First-principles data

Formula; Space group; experimental value; Theory; Band gap by HSE06 [eV]
spinel CoMn2O4; -; -; HSE; 1.83
CuMnCrO4; Imma; -; HSE; 0.26
Li2CoS2; I-4m2; -; HSE; 2.05
perovskite TlMnO3; -; -; HSE; 0.66
CoFeAlO4; Imma; -; HSE; 1.67
Ca3Fe2O6; I4/mmm; -; HSE; 3.40
Na3Mn4AgBi4; I4mm; -; HSE; 0.00
VOF; Pmn2_1; -; HSE; 2.22
TiMoBr2Cl4; C2; -; HSE; 2.70
ordered Cs0.5Na0.5MnAs; P4/nmm; -; HSE; 1.51
Cr2VO6; Cm; -; HSE; 0.73
YNiO3; P21/c; -; HSE; 1.09
VI3; P-1; VI3 (phase not stated): band gap 0.6 eV (bulk); HSE; 1.61
quadruple perovskite CaCu3Fe4O12; Im-3; -; HSE; 0.00
Mn2SbO6; P4_2/mnm; -; HSE; 0.75
ZnFeO3; R3; -; HSE; 0.88
PbBiCuFe2S6; Cm; -; HSE; 1.52
MnS2O7; C2; -; HSE; 6.36
WMoOBr3Cl4; P1; -; HSE; 1.40
VTcBr2Cl4; C2; -; HSE; 1.49
Cs2HgS2; I4/mmm; -; HSE; 3.05
Cs2NiFeO4; Cm; -; HSE; 2.95
Na2Cr3Si2O8; I4; -; HSE; 2.96
MnSiF6; P-31c; -; HSE; 7.03
MnF3; R-3; -; HSE; 1.07
MnFeSiN3; Cc; -; HSE; 2.28
NiOsO4; Cmmm; -; HSE; 0.00
calcite-type VBO3; -; -; HSE; 2.81
Mn7O6Br2; P-4m2; -; HSE; 1.63
CuPt3O6; Cmmm; -; HSE; 0.15
CrGe2O6; Pmn2_1; -; HSE; 1.22
Ba2Ce2Th3O11; R-3m; -; HSE; 1.93